Computed values

Formula, System, Functional, Remark, Reaction barrier measured from the adsorbed reactant [eV]
elementary step hfac* → CF2C(O)CHC(CF3)O* + F* over Ru(0001), hfac: hexafluoroacetylacetonate, r2SCAN+rVV10//rev-vdW-DF2, the same calculation in rev-vdW-DF2 missed its lab check, 0.77
reaction Mo((CH3)3CN)2(N(CH3)2)2* → Mo((CH3)3CN)(N(CH3)2)2* + (CH3)3CN* on Mo(110) precovered with 1.7 N(CH3)2 per nm², 1.75 nm² surface supercell, RPBE//rev-vdW-DF2, "the reactant is unbound in this method, so this means little", 0.48